[BEEF-vdW] Zr₅Ir₃ (P6₃/mcm), Ru dopant on an Ir site (Ru(Ir)), 1 in 12 (remark: doubtful: it includes the strain energy of another functional's geometry): ΔE_sub = 0.9 eV
[PBEsol] lithium niobite (LiNbO₂), Ni dopant on a Nb site (Ni(Nb)), 1 in 8 (remark: doubtful: the moment doesn't fit the electron count, so bands are partly filled on this k-mesh): total magnetization of the cell = 1.626 Bohr magnetons, maximum site-projected spin moment = 0.949 Bohr magnetons
[HISS] SrGeF6 (Fm-3m), (001) surface, 12.6 Å film: calculated band gap = 9.4 eV
[r²SCAN] SrAgAuSnSe₄ (C2): cell volume per atom = 28 Å³ per atom
[MACE-MPA-0 (machine-learned potential)] TiNbRu₂ (P4/mmm), Ta dopant on a Nb site (Ta(Nb)), 1 in 8: ΔE_sub = -0.3 eV
[BEEF-vdW] CrIn2Se2S2 (Imma) (remark: doubtful: it includes the strain energy of another functional's geometry): energy of mixing ΔE_mix (reference states: CrIn₂Se₄ and CrIn₂S₄, both in space group Imma) = 0.740 meV per atom
[PBEsol] Ca₂Nb₃O₈ (C2/m), Bi dopant on a Nb site (Bi(Nb)) (site 2 of 2), 1 in 6: DOS within ~0.4 eV of E_F = 0.278 states/eV per atom
[HSE06] (010) Ti₂Te₃ surface (C2/m), 3.7 Å film (remark: doubtful: it includes the strain energy of another functional's geometry): surface energy γ = 0.3 J/m^2
[PBEsol] (100) CaScPt₂Al surface (I-4m2), 8.3 Å film: electron work function = 3.5 eV
[PBEsol] (001) NiPt surface (I4₁/amd), 7.6 Å film: electron work function = 5.5 eV
[r2SCAN+D3(BJ)] In4Ga3Sb7 (R3), neutral Sb vacancy (site 1 of 3), 28-atom cell (remark: doubtful): total magnetization of the cell = 0.250 Bohr magnetons, maximum site-projected spin moment = 0.040 Bohr magnetons
[r²SCAN] MoTlOI₄ (C2), sheet, 2 layers (remark: not the ground state): CBM depth below vacuum = 5.2 eV